Relaxed structures from a DFT study of these cases:
- S in place of one N atom in the top plane of the N-terminated ε-TaN(10-11) surface
- S in place of one N atom 0.8 Å below the N-terminated ε-TaN(10-11) surface
- S in place of one N atom 2.4 Å below the N-terminated ε-TaN(10-11) surface
- S in place of one N atom 4.8 Å below the N-terminated ε-TaN(10-11) surface

They can include metastable forms, forms that only their symmetry keeps from distorting, and reference structures, such as a clean host or a free molecule. Many lattices were held, and may come from another functional. Learned potentials proposed many of the starting structures, and made any amorphous part.

A slab (44 N, 1 S and 45 Ta atoms), relaxed in rev-vdW-DF2 with the first 33 atoms held:
90
Lattice="9.488 0 0 -3.4012 8.8574 0 0 0 25.2" pbc="T T F"
N 0.359 2.33 5.5
N 5.551 5.282 5.5
N 1.255 8.235 5.5
Ta 6.535 0.306 6.053
Ta 2.239 3.258 6.053
Ta -2.057 6.211 6.053
Ta 0.359 0.523 6.462
N 7.238 2.316 6.462
Ta 5.551 3.475 6.462
N 2.942 5.268 6.462
Ta 1.254 6.428 6.462
N -1.355 8.221 6.462
Ta 3.671 0.74 6.87
Ta -0.625 3.692 6.87
Ta 4.566 6.645 6.87
N 3.864 2.828 7.423
N -0.433 5.78 7.423
N 4.759 8.732 7.423
N 5.551 0.68 7.949
N 1.254 3.633 7.949
N 6.446 6.585 7.949
Ta 7.431 1.608 8.502
Ta 3.134 4.561 8.502
Ta -1.162 7.513 8.502
N 2.942 0.666 8.91
Ta 1.254 1.825 8.91
N -1.355 3.619 8.91
Ta 6.446 4.778 8.91
N 3.837 6.571 8.91
Ta 2.15 7.73 8.91
Ta 4.566 2.043 9.318
Ta 0.27 4.995 9.318
Ta 5.462 7.948 9.318
N -0.428 1.178 9.879
N 4.762 4.131 9.876
N 0.466 7.084 9.878
N 6.446 1.98 10.404
N 2.147 4.933 10.406
N -2.145 7.884 10.406
Ta 4.028 5.867 10.95
Ta 8.329 2.916 10.95
Ta -0.266 8.819 10.953
Ta 6.451 0.177 11.36
N 3.837 1.972 11.366
Ta 2.152 3.127 11.36
N -0.459 4.926 11.369
Ta -2.143 6.083 11.364
N 4.733 7.875 11.366
Ta 0.276 0.393 11.775
Ta 5.464 3.348 11.772
Ta 1.163 6.303 11.778
N 0.467 2.487 12.325
N 5.656 5.442 12.32
N 1.363 8.393 12.32
N 7.348 3.291 12.848
N 2.158 0.332 12.86
N 3.047 6.241 12.851
Ta 4.038 1.266 13.418
Ta -0.265 4.222 13.417
Ta 4.928 7.165 13.416
N 9.039 0.312 13.804
Ta 7.363 1.476 13.801
N 4.739 3.267 13.808
Ta 3.056 4.428 13.807
N 0.433 6.227 13.821
Ta -1.251 7.392 13.847
Ta 1.162 1.689 14.232
Ta 6.35 4.651 14.219
Ta 2.057 7.608 14.226
N 5.673 0.844 14.755
N 1.362 3.79 14.754
N 6.531 6.74 14.778
N 3.053 1.601 15.294
N -1.263 4.558 15.291
N 3.919 7.504 15.287
Ta 4.952 2.633 15.89
Ta 0.652 5.584 15.896
Ta 5.769 8.545 15.886
Ta 8.202 2.72 16.238
Ta 3.89 5.662 16.228
N 0.447 1.661 16.288
N 5.631 4.605 16.297
N 1.341 7.586 16.281
Ta -0.336 8.651 16.251
Ta 6.379 0.151 16.562
Ta 2.074 3.084 16.557
Ta -2.261 5.98 16.551
N 6.542 2.05 17.116
N 2.237 4.992 17.115
S -2.143 8.053 17.813

A slab (44 N, 1 S and 45 Ta atoms), relaxed in rev-vdW-DF2 with the first 33 atoms held:
90
Lattice="9.488 0 0 -3.4012 8.8574 0 0 0 25.2" pbc="T T F"
N 0.359 2.33 5.5
N 5.551 5.282 5.5
N 1.255 8.235 5.5
Ta 6.535 0.306 6.053
Ta 2.239 3.258 6.053
Ta -2.057 6.211 6.053
Ta 0.359 0.523 6.462
N 7.238 2.316 6.462
Ta 5.551 3.475 6.462
N 2.942 5.268 6.462
Ta 1.254 6.428 6.462
N -1.355 8.221 6.462
Ta 3.671 0.74 6.87
Ta -0.625 3.692 6.87
Ta 4.566 6.645 6.87
N 3.864 2.828 7.423
N -0.433 5.78 7.423
N 4.759 8.732 7.423
N 5.551 0.68 7.949
N 1.254 3.633 7.949
N 6.446 6.585 7.949
Ta 7.431 1.608 8.502
Ta 3.134 4.561 8.502
Ta -1.162 7.513 8.502
N 2.942 0.666 8.91
Ta 1.254 1.825 8.91
N -1.355 3.619 8.91
Ta 6.446 4.778 8.91
N 3.837 6.571 8.91
Ta 2.15 7.73 8.91
Ta 4.566 2.043 9.318
Ta 0.27 4.995 9.318
Ta 5.462 7.948 9.318
N -0.429 1.179 9.879
N 4.761 4.133 9.875
N 0.468 7.081 9.879
N 6.447 1.98 10.401
N 2.149 4.934 10.406
N -2.148 7.885 10.405
Ta -0.266 8.816 10.947
Ta 8.331 2.92 10.952
Ta 4.03 5.871 10.954
Ta 6.452 0.175 11.357
N 3.839 1.967 11.362
Ta 2.155 3.132 11.364
N -0.461 4.93 11.374
Ta -2.149 6.081 11.362
N 4.733 7.876 11.375
Ta 0.271 0.396 11.777
Ta 5.465 3.348 11.764
Ta 1.169 6.3 11.781
N 0.466 2.495 12.327
N 5.653 5.439 12.323
N 1.372 8.384 12.321
N 2.153 0.333 12.842
N 7.352 3.301 12.846
N 3.054 6.235 12.864
Ta 4.037 1.248 13.398
Ta -0.273 4.229 13.438
Ta 4.933 7.154 13.446
N 9.036 0.316 13.809
Ta 7.356 1.486 13.798
N 4.739 3.24 13.765
Ta 3.069 4.419 13.791
N 0.431 6.232 13.818
Ta -1.257 7.384 13.812
Ta 1.168 1.708 14.222
Ta 6.347 4.644 14.228
Ta 2.071 7.592 14.247
N 5.669 0.821 14.74
N 1.37 3.81 14.749
N 6.533 6.73 14.8
N 3.058 1.609 15.291
N -1.276 4.593 15.355
N 3.963 7.464 15.391
Ta 4.937 2.647 15.815
Ta 0.685 5.625 15.89
Ta 5.843 8.602 15.871
Ta 8.164 2.717 16.214
Ta -0.43 8.61 16.212
N 0.442 1.712 16.264
Ta 4.018 5.551 16.333
N 1.325 7.615 16.297
Ta 6.379 0.173 16.546
Ta 2.107 3.118 16.525
Ta -2.24 6.071 16.642
N 6.468 2.102 17.076
N 2.278 5.023 17.097
N -2.083 7.997 17.112
S 5.53 5.528 18.213

A slab (44 N, 1 S and 45 Ta atoms), relaxed in rev-vdW-DF2 with the first 33 atoms held:
90
Lattice="9.488 0 0 -3.4012 8.8574 0 0 0 25.2" pbc="T T F"
N 0.359 2.33 5.5
N 5.551 5.282 5.5
N 1.255 8.235 5.5
Ta 6.535 0.306 6.053
Ta 2.239 3.258 6.053
Ta -2.057 6.211 6.053
Ta 0.359 0.523 6.462
N 7.238 2.316 6.462
Ta 5.551 3.475 6.462
N 2.942 5.268 6.462
Ta 1.254 6.428 6.462
N -1.355 8.221 6.462
Ta 3.671 0.74 6.87
Ta -0.625 3.692 6.87
Ta 4.566 6.645 6.87
N 3.864 2.828 7.423
N -0.433 5.78 7.423
N 4.759 8.732 7.423
N 5.551 0.68 7.949
N 1.254 3.633 7.949
N 6.446 6.585 7.949
Ta 7.431 1.608 8.502
Ta 3.134 4.561 8.502
Ta -1.162 7.513 8.502
N 2.942 0.666 8.91
Ta 1.254 1.825 8.91
N -1.355 3.619 8.91
Ta 6.446 4.778 8.91
N 3.837 6.571 8.91
Ta 2.15 7.73 8.91
Ta 4.566 2.043 9.318
Ta 0.27 4.995 9.318
Ta 5.462 7.948 9.318
N -0.431 1.18 9.876
N 4.765 4.13 9.881
N 0.467 7.083 9.876
N 6.443 1.984 10.408
N 2.152 4.933 10.405
N -2.148 7.882 10.405
Ta -0.267 8.819 10.945
Ta 8.321 2.918 10.953
Ta 4.036 5.863 10.954
Ta 6.453 0.176 11.355
N 3.836 1.975 11.363
Ta 2.153 3.131 11.362
N -0.462 4.925 11.365
Ta -2.146 6.079 11.371
N 4.737 7.872 11.369
Ta 0.273 0.396 11.769
Ta 5.46 3.351 11.791
Ta 1.17 6.298 11.771
N 0.461 2.492 12.315
N 5.664 5.433 12.35
N 1.36 8.393 12.307
N 2.153 0.337 12.841
N 3.06 6.234 12.848
N 7.334 3.299 12.868
Ta 4.027 1.268 13.4
Ta -0.273 4.216 13.417
Ta 4.945 7.168 13.423
N 9.036 0.319 13.807
Ta 7.348 1.479 13.801
N 4.736 3.261 13.846
Ta 3.067 4.436 13.842
N 0.44 6.213 13.795
Ta -1.237 7.382 13.807
Ta 1.155 1.702 14.207
Ta 2.065 7.602 14.198
Ta 6.352 4.651 14.287
N 5.656 0.821 14.735
N 1.351 3.784 14.753
N 6.567 6.747 14.793
N 3.933 7.561 15.247
N 3.016 1.601 15.262
N -1.262 4.557 15.306
Ta 4.884 2.515 15.915
Ta 0.608 5.585 15.878
Ta 5.877 8.566 15.886
Ta 8.161 2.7 16.238
Ta -0.305 8.647 16.215
N 0.42 1.682 16.266
Ta 3.634 5.814 16.291
N 1.41 7.528 16.279
Ta 6.392 0.113 16.55
Ta 2.037 3.064 16.556
Ta -2.032 6.177 16.596
S 5.607 4.631 16.876
N 6.536 1.987 17.136
N -1.977 8.062 17.13
N 2.094 4.967 17.169

A slab (44 N, 1 S and 45 Ta atoms), relaxed in rev-vdW-DF2 with the first 33 atoms held:
90
Lattice="9.488 0 0 -3.4012 8.8574 0 0 0 25.2" pbc="T T F"
N 0.359 2.33 5.5
N 5.551 5.282 5.5
N 1.255 8.235 5.5
Ta 6.535 0.306 6.053
Ta 2.239 3.258 6.053
Ta -2.057 6.211 6.053
Ta 0.359 0.523 6.462
N 7.238 2.316 6.462
Ta 5.551 3.475 6.462
N 2.942 5.268 6.462
Ta 1.254 6.428 6.462
N -1.355 8.221 6.462
Ta 3.671 0.74 6.87
Ta -0.625 3.692 6.87
Ta 4.566 6.645 6.87
N 3.864 2.828 7.423
N -0.433 5.78 7.423
N 4.759 8.732 7.423
N 5.551 0.68 7.949
N 1.254 3.633 7.949
N 6.446 6.585 7.949
Ta 7.431 1.608 8.502
Ta 3.134 4.561 8.502
Ta -1.162 7.513 8.502
N 2.942 0.666 8.91
Ta 1.254 1.825 8.91
N -1.355 3.619 8.91
Ta 6.446 4.778 8.91
N 3.837 6.571 8.91
Ta 2.15 7.73 8.91
Ta 4.566 2.043 9.318
Ta 0.27 4.995 9.318
Ta 5.462 7.948 9.318
N -0.427 1.18 9.883
N 4.766 4.131 9.877
N 0.466 7.081 9.877
N 6.446 1.983 10.406
N 2.151 4.922 10.403
N -2.152 7.885 10.411
Ta 4.035 5.858 10.949
Ta -0.259 8.829 10.939
Ta 8.328 2.913 10.956
Ta 6.439 0.181 11.362
N 3.845 1.979 11.365
Ta 2.152 3.123 11.366
N -0.46 4.916 11.377
Ta -2.139 6.081 11.373
N 4.722 7.884 11.351
Ta 0.263 0.403 11.787
Ta 5.465 3.352 11.777
Ta 1.178 6.289 11.769
N 0.465 2.488 12.337
N 5.659 5.442 12.35
N 1.353 8.387 12.328
N 2.165 0.397 12.819
N 3.031 6.222 12.839
N 7.351 3.27 12.855
Ta 4.034 1.271 13.422
Ta -0.263 4.202 13.449
Ta 4.816 7.216 13.382
Ta -1.027 7.45 13.693
Ta 7.337 1.473 13.834
N 4.721 3.245 13.823
Ta 3.053 4.42 13.818
N 0.513 6.166 13.823
N 9.005 0.33 13.855
Ta 2.054 7.597 14.246
Ta 1.147 1.685 14.254
Ta 6.353 4.531 14.267
N 5.639 0.827 14.785
N 1.37 3.772 14.782
S 6.627 6.802 14.801
N 3.014 1.577 15.309
N 3.91 7.513 15.332
N -1.245 4.517 15.357
Ta 4.911 2.608 15.929
Ta 0.663 5.565 15.927
Ta 5.754 8.616 16.045
Ta 3.904 5.646 16.248
Ta -0.426 8.586 16.249
N 0.426 1.69 16.347
Ta 8.142 2.695 16.299
N 5.617 4.573 16.332
N 1.314 7.562 16.309
Ta 6.335 0.125 16.601
Ta 2.089 3.075 16.588
Ta -2.142 5.921 16.789
N 2.251 4.976 17.138
N 6.472 2.02 17.169
N -2.053 7.888 17.191

A slab (44 N, 1 S and 45 Ta atoms), relaxed in rev-vdW-DF2 with the first 33 atoms held:
90
Lattice="9.488 0 0 -3.4012 8.8574 0 0 0 25.2" pbc="T T F"
N 0.359 2.33 5.5
N 5.551 5.282 5.5
N 1.255 8.235 5.5
Ta 6.535 0.306 6.053
Ta 2.239 3.258 6.053
Ta -2.057 6.211 6.053
Ta 0.359 0.523 6.462
N 7.238 2.316 6.462
Ta 5.551 3.475 6.462
N 2.942 5.268 6.462
Ta 1.254 6.428 6.462
N -1.355 8.221 6.462
Ta 3.671 0.74 6.87
Ta -0.625 3.692 6.87
Ta 4.566 6.645 6.87
N 3.864 2.828 7.423
N -0.433 5.78 7.423
N 4.759 8.732 7.423
N 5.551 0.68 7.949
N 1.254 3.633 7.949
N 6.446 6.585 7.949
Ta 7.431 1.608 8.502
Ta 3.134 4.561 8.502
Ta -1.162 7.513 8.502
N 2.942 0.666 8.91
Ta 1.254 1.825 8.91
N -1.355 3.619 8.91
Ta 6.446 4.778 8.91
N 3.837 6.571 8.91
Ta 2.15 7.73 8.91
Ta 4.566 2.043 9.318
Ta 0.27 4.995 9.318
Ta 5.462 7.948 9.318
N -0.429 1.175 9.9
N 4.759 4.128 9.893
N 0.467 7.087 9.884
N 6.426 1.965 10.403
N 2.162 5.004 10.376
N -2.143 7.861 10.405
Ta 8.229 2.951 10.922
Ta 4.036 5.874 10.961
Ta -0.263 8.804 10.973
Ta 2.385 3.211 11.242
Ta 6.445 0.17 11.38
N 3.912 1.923 11.384
N -0.481 4.941 11.385
Ta -2.158 6.071 11.382
N 4.711 7.849 11.384
Ta 0.261 0.258 11.809
Ta 5.466 3.341 11.806
Ta 1.155 6.303 11.799
S 0.564 2.521 12.336
N 1.365 8.38 12.349
N 5.642 5.427 12.357
N 2.161 0.289 12.901
N 7.323 3.294 12.895
N 3.031 6.223 12.884
Ta 4.029 1.242 13.464
Ta -0.353 4.315 13.531
Ta 4.903 7.142 13.468
Ta 7.355 1.464 13.847
N 9.025 0.267 13.871
N 4.714 3.249 13.857
Ta 3.036 4.412 13.851
N 0.44 6.233 13.867
Ta -1.258 7.364 13.869
Ta 6.317 4.639 14.282
Ta 2.049 7.595 14.268
Ta 1.179 1.592 14.408
N 5.658 0.83 14.798
N 1.341 3.768 14.824
N 6.527 6.722 14.82
N 3.911 7.486 15.336
N 3.056 1.574 15.382
N -1.293 4.55 15.394
Ta 4.934 2.624 15.948
Ta 0.648 5.586 15.965
Ta 5.808 8.506 15.972
Ta 8.169 2.683 16.293
N 5.597 4.609 16.341
Ta 3.869 5.651 16.283
N 1.323 7.57 16.336
Ta -0.433 8.576 16.307
N 0.42 1.655 16.409
Ta 6.363 0.119 16.606
Ta 2.076 3.09 16.635
Ta -2.256 6.022 16.631
N 6.511 2.021 17.169
N 2.217 4.989 17.187
N -2.094 7.917 17.196
